* c-boron nitride, nitrogen monovacancy next to a magnesium-on-boron substitution, charge +1, spin 1/2, about C3v symmetry, nucleus: B with 4 N at 1.54 to 1.61 Å, 2.36 Å from the atom with the most spin, mean of 3 alike: HSE06 C_Q(¹¹B) 0.80 MHz, η_Q 0.26, spin-up minus spin-down electron count in the atom's Voronoi cell 0.006 electrons, local s-channel spin population (PAW-sphere projection) 0.001 electrons, p contribution to the site's PAW-sphere spin magnetisation 0.003 electrons
* germanium, fluorine interstitial next to a substitutional silicon dopant, in its lowest form at each charge: HSE06 lowest principal value of the elastic dipole tensor for q = +1, E_F = E_VBM (positive = expansive) 2.9 eV, middle eigenvalue of the elastic dipole tensor, charge state +1, E_F at the valence band maximum (positive for lattice expansion) 2.9 eV, maximum principal elastic dipole, charge +1, E_F − E_VBM = 0 (positive for expansion) 14.6 eV
* glassy GeSe, reaction Ge-Se + H2O → Ge-OH + H-Se of one molecule with one Ge-Se bond, at one 2.4 Å bond picked for a low product, with the attacked Ge bonded to 4 Se, and the leaving Se to 2 Ge at an angle of 94° to the bond: transition-state theory on r²SCAN+rVV10 (remark: not checked against measurements; a learned potential made the glass; a higher saddle may lie on the way; no tunnelling or back reaction) base-10 logarithm of the ZPE-inclusive rate prefactor in s⁻¹ at 25 °C 12.8, decadic logarithm of the rate coefficient in s⁻¹ for a molecule in the site neighbouring the bond at 400 °C 5.5, reaction rate per bond at 400 °C in equilibrium with a gas reservoir at 1 bar (log10 of the value in s⁻¹) -1.5, base-10 logarithm of the ZPE-inclusive rate prefactor in s⁻¹ at 400 °C 12.5, decadic logarithm of the rate coefficient in s⁻¹ for a molecule in the site neighbouring the bond at 900 °C 8.3, reaction rate per bond at 900 °C in equilibrium with a gas reservoir at 1 bar (log10 of the value in s⁻¹) 1.2
* C_i defect near the interface of nitrided SiO2 on the (11-20) face of 4H-SiC, 5.3 Å into the amorphous SiO2 from interface 2, bonded to 1 O + 1 Si at charge +2, bonded to 1 O + 2 Si at charge -1, Fermi level at the VBM of 4H-SiC, against graphite: HISS (remark: one site in one model; includes a wider rearrangement of the stack; not checked against measurements) formation energy (q = +2) 3.72 eV, formation energy (q = +1) 4.45 eV, formation energy (q = 0) 4.53 eV, formation energy (q = -1) 8.27 eV
* single aluminum adatom at an A-type step, with its square microfacet, on Zr(0001): RPBE (remark: the same calculation in r2SCAN+rVV10 missed its lab check on metal adatoms; the slab's magnetism may be an artefact) E_ads(step foot) relative to the gas-phase atom (negative = exothermic) -3.820 eV
* gas-phase insertion reaction of SiF2 with MoBr4 giving Mo(SiBrF2)Br3: transition-state theory with Eckart tunneling on ωB97M-V//ωB97X-D3(BJ) (remark: this method missed its lab check on rates; in ωB97M-V at 300 °C it's limited by collisions, so only an upper bound; a lower saddle may exist; overstated, as the saddle lies below the reactants; may be far slower at low pressure) log10 of the high-pressure-limit rate constant (cm³ molecule⁻¹ s⁻¹) at 100 °C -9.5, log10 of the high-pressure-limit rate constant (cm³ molecule⁻¹ s⁻¹) at 200 °C -9.5, log10 of the high-pressure-limit rate constant (cm³ molecule⁻¹ s⁻¹) at 300 °C -9.6, log10 of the high-pressure-limit rate constant (cm³ molecule⁻¹ s⁻¹) at 400 °C -9.9
* CNTi2 (I41/amd, No. 141), diffusion of the Ca_Ti-V_Ti complex, an ordered alloy: RPBE on r²SCAN geometries (remark: not checked against measurements) binding energy of the solute–vacancy pair (positive values mean binding) 0.01 eV
* water attack on the Si-O bond of SiH3-OH, assisted by H3PO4, in aqueous solution, 3 further explicit waters, etchant at 1 mol/L, associative path: ωB97M-V/C-PCM//B3LYP-D4 (remark: this method missed its lab check; the change with temperature is unreliable) lg(k/s⁻¹) per bond from Eyring theory at 80 °C and c(etchant) = 1 mol/L 2.8, lg(k/s⁻¹) per bond from Eyring theory at 160 °C and c(etchant) = 1 mol/L 3.2
* cubic yttrium sesquioxide, nitrogen-on-oxygen substitution next to a nitrogen-on-oxygen substitution, charge -1, spin 1/2, about C2 symmetry, nucleus: Y with 1 N at 2.29 Å and 5 O at 2.29 to 2.34 Å, 2.29 Å from the atom with the most spin, mean of 2 alike: r²SCAN on HSE06 geometries (remark: this charge is never the stable one) spin-up minus spin-down electron count in the atom's Voronoi cell -0.002 electrons
* an extra Ni atom in amorphous SrTiO3, charge +2, mean over cells: r²SCAN+rVV10 on r²SCAN geometries (remark: not checked against measurements; a learned potential made the glass) migration barrier over 10 Å from the lowest-energy site 2.13 eV
* clean GaN(000-1)-(2×2) with Ga adatoms, reaction NH2N(CH3)2(g) → NH2* + N(CH3)2* (dissociative adsorption; NH2 goes to the N rest atom and N(CH3)2 to the Ga adatom) at an adatom and the nearest rest atom (bare Ga and bare N), 1.05 nm² cell: r²SCAN+rVV10 q_Bader of the reacting Ga atom at the TS 1.64 e
* otherwise clean Si(001)-2×1, band of the bend of GeH bonded to three Si (2 modes per cell) at the reacting site before the step H* + H* → H2(g) (at the two atoms of one dimer (Si-H and Ge-H)), 2.4 nm² cell: r²SCAN+rVV10 (remark: not checked against measurements) integrated IR absorption intensity per cell, polarised along the surface normal 0.1 km/mol